Computed values

crystal & system & functional & remark & weakest principal silicon-29 hyperfine coupling [MHz] & ²⁹Si A-tensor principal component of second-largest magnitude [MHz] & ²⁹Si principal hyperfine coupling constant of largest magnitude [MHz] \\
\hline
4H-SiC & gallium atom occupying a silicon lattice site paired with a carbon interstitial, 4H polytype, charge 0, spin 1/2, on the quasi-cubic site of Si, about Cs symmetry, nucleus: Si with 4 C at 1.86 to 1.90 Å, 3.27 Å from the atom with the most spin, mean of 2 alike & HSE06 & rough, as it's sensitive to the k-mesh; the isotropic part lacks core polarization & -11.1 & -11.3 & -11.7 \\
diamond cubic Si & substitutional platinum paired with substitutional tin, charge -1, spin 1/2, about C1 symmetry, nucleus: Si with 4 Si at 2.36 to 2.37 Å, 3.83 Å from the atom with the most spin, mean of 2 alike & HSE06 & sensitive to the k-mesh; rough, as it's sensitive to the k-mesh; the isotropic part lacks core polarization & -29.9 & -31.2 & -41.5 \\